DFT results

Ge5SSeTe3 in Cm
functional: PET-MAD-S 1.6 (machine-learned potential)
formation energy from the elements: -0.08 eV/atom

orthorhombic NbRu$_2$CN$_2$ in Amm2, No. 38
functional: r2SCAN
formation energy from the elements: -0.03 eV/atom

rhombohedral ordered Mg$_{0.5}$Cd$_{1.5}$GeO$_4$ in R-3m, No. 166
functional: PBEsol
formation energy from the elements: -1.58 eV/atom

MgYCuAsP in Cm
functional: MS-PBEl
formation energy from the elements: -0.90 eV/atom

orthorhombic Na$_2$PtS$_2$ in Cmc2$_1$, No. 36
functional: PET-OMat-S (machine-learned potential)
formation energy from the elements: -0.88 eV/atom

hexagonal V$_4$In$_3$ in P6/mmm, No. 191
functional: r2SCAN
remark: not the ground state; doubtful
formation energy from the elements: 0.43 eV/atom

tetragonal MgCoNi$_2$C in P4/mmm, No. 123
functional: OFR2
remark: doubtful: it includes the strain energy of another functional's geometry
formation energy from the elements: -0.14 eV/atom

L10 NiPd
functional: HSE06
formation energy from the elements: -0.21 eV/atom

tetragonal Fe$_2$Co$_3$Pt in P4mm, No. 99
functional: BLYP
remark: doubtful: it includes the strain energy of another functional's geometry
formation energy from the elements: 0.01 eV/atom

trigonal Ir$_2$CuAl$_6$ in P-3m1, No. 164
functional: PBEsol
formation energy from the elements: -0.50 eV/atom

tetragonal Y$_4$Fe$_4$BC$_3$ in I4mm, No. 107
functional: HSE06
formation energy from the elements: 0.14 eV/atom

orthorhombic HgZn$_2$Te$_3$ in Imm2, No. 44
functional: optB88-vdW
formation energy from the elements: -0.32 eV/atom

trigonal RaCd$_2$Sb$_2$ in P-3m1, No. 164
functional: r2SCAN
formation energy from the elements: -0.64 eV/atom

LaSF in P4/nmm
functional: PBEsol
formation energy from the elements: -3.16 eV/atom

monoclinic Sc$_4$GeSe$_2$P in P2/m, No. 10
functional: HSE06
formation energy from the elements: -1.63 eV/atom

orthorhombic CsYMgSe$_3$ in Cmcm, No. 63
functional: optB88-vdW
remark: doubtful: it includes the strain energy of another functional's geometry
formation energy from the elements: -1.80 eV/atom

orthorhombic BaAgSn in Imm2, No. 44
functional: PBEsol
formation energy from the elements: -0.56 eV/atom

cubic ZrRuRhGa in F-43m, No. 216
functional: PET-OMat-S (machine-learned potential)
formation energy from the elements: -0.75 eV/atom

Ta5NbRh2 in P-4m2
functional: r2SCAN
formation energy from the elements: -0.35 eV/atom

orthorhombic Ag$_2$SnSeTe$_2$ in Cmc2$_1$, No. 36
functional: PET-MAD-S 1.6 (machine-learned potential)
formation energy from the elements: -0.19 eV/atom

orthorhombic VNb$_2$C$_2$ in Immm, No. 71
functional: MACE-MPA-0 (machine-learned potential)
formation energy from the elements: -0.55 eV/atom

cubic Mn$_3$Fe in Pm-3m, No. 221
functional: r2SCAN
formation energy from the elements: 0.57 eV/atom

Pb6S5Se in P-3m1
functional: LDA
formation energy from the elements: -0.60 eV/atom

Zn4IrCu in I4/mmm
functional: r2SCAN
formation energy from the elements: -0.24 eV/atom